DFT results

| Compound | System | Theory | Remark | I–Ge bond length to the surface [Å] | Height relative to the topmost heavy atom of the surface before adsorption [Å] |
|---|---|---|---|---|---|
| bare (100)-oriented germanium surface with asymmetric dimers in a primitive (2×2) pattern | I atom (bonded to Ge of the surface) of reacted SiH2I2 (split into H2ISi (on Ge) and I (on Ge)), at a coverage of 0.78/nm² | r²SCAN+rVV10 | other products may be lower | 2.58 | 1.9 |